## Sc3C2Sb (P6_3/mmc, hexagonal), V_Sc⁰ center (6-fold site), 36-atom supercell, elemental reference states
PBEsol results
E_form: 8.4 eV

## NiAg2Cu5 (Pmmm, orthorhombic), V_Ni⁰ center, 32-atom supercell, elemental reference states
TM results
remark: doubtful: it includes the strain energy of another functional's geometry
E_form: 1.5 eV

## TaPt9Cu2 (P4/mmm), neutral Ta-on-Cu antisite, 24-atom cell, from the pure elements
r²SCAN results
E_form: -2.9 eV

## Pd3Ge (I4/mcm, tetragonal), V_Pd⁰ center (12-fold site), supercell size: 32 atoms, chemical potential limit: Ge-rich
LDA results
remark: doubtful: it includes the strain energy of another functional's geometry
E_form: 1.2 eV

## TiMoPd6 (Pmm2, orthorhombic), V_Ti⁰ center, 32-atom supercell, elemental reference states
r2SCAN+SOC results
remark: doubtful: it includes the strain energy of another functional's geometry
E_form: 3.5 eV

## GaTaO4 (Pnc2, orthorhombic), O_i⁰ center, 24-atom supercell, elemental reference states
PBEsol results
E_form: 1.6 eV

## Mg2VIn3S8 (R-3m), neutral S vacancy (next to 2 In, 1 Mg and 1 V), 28-atom cell, from the pure elements
PBEsol results
E_form: 2.4 eV

## Zr2TaSe6, V_Zr⁰ center in a sheet, 36-atom supercell, elemental reference states
LDA results
remark: doubtful: it includes the strain energy of another functional's geometry
E_form: 4.4 eV

## BaInTeO6 (P312, trigonal), V_O⁰ center, 27-atom supercell, elemental reference states
PBEsol results
E_form: -0.7 eV

## VWMoRu (F-43m, cubic), Vac_Mo⁰ center, 32-atom supercell, elemental reference states
PBEsol results
E_form: 2.2 eV

## Co2GaGe (Fm-3m, cubic), V_Ga⁰ center, 32-atom supercell, elemental reference states
r2SCAN+rVV10 results
remark: doubtful
E_form: 1.0 eV

## CuCoAs (P4/nmm, tetragonal), Co_Cu⁰ center, 24-atom supercell, elemental reference states
HSE06 results
remark: doubtful: it includes the strain energy of another functional's geometry
E_form: 0.1 eV

## TiIrSi (Pnma, orthorhombic), Ti_Ir⁰ center, 24-atom supercell, elemental reference states
BLYP results
remark: doubtful: it includes the strain energy of another functional's geometry
E_form: 1.5 eV

## TiAl7 (C2/m), neutral Ti interstitial, 32-atom cell, Al-rich
r²SCAN results
E_form: 3.0 eV

## CoNi2Ga6 (P-3m1), neutral Co-on-Ni antisite, 36-atom cell, from the pure elements
PET-OMat-S (machine-learned potential) results
E_form: 0.4 eV

## In7N2PAs4 (Imm2, orthorhombic), V_As⁰ center (site 4 of 4), 28-atom supercell, elemental reference states
GAM results
remark: doubtful: it includes the strain energy of another functional's geometry
E_form: 1.0 eV

## In8Te4Se3S (Pm, monoclinic), V_In⁰ center (site 6 of 8), 32-atom supercell, elemental reference states
rVV10 results
E_form: 2.6 eV

## Zr6FeAl2 (P-62m), neutral Fe-on-Al antisite, 27-atom cell, from the pure elements
SevenNet-0 (machine-learned potential) results
E_form: 0.8 eV

## Ru2CoNi (P-6m2, hexagonal), Ni_Ru⁰ center, 36-atom supercell, elemental reference states
r²SCAN results
E_form: -0.2 eV

## Ba5Ge2Bi (I4/mcm, tetragonal), Ba_i⁰ center, 32-atom supercell, elemental reference states
PET-MAD-S 1.6 (machine-learned potential) results
E_form: 1.8 eV

## GaI2 (C2, monoclinic), V_I⁰ center (site 2 of 2), supercell size: 48 atoms, chemical potential limit: I-rich
PBEsol results
E_form: 2.0 eV

## IrPt7 (Fm-3m, cubic), V_Ir⁰ center, supercell size: 32 atoms, chemical potential limit: Pt-rich
OFR2 results
remark: doubtful: it includes the strain energy of another functional's geometry
E_form: 1.2 eV

## In4N2PAs (P-42m), neutral In vacancy, 32-atom cell, from the pure elements
PBEsol results
E_form: 2.7 eV

## Sr2ZrAlO6 (Fm-3m, cubic), Sr_Zr⁰ center, 40-atom supercell, elemental reference states
HSE06 results
remark: doubtful: it includes the strain energy of another functional's geometry
E_form: 10.9 eV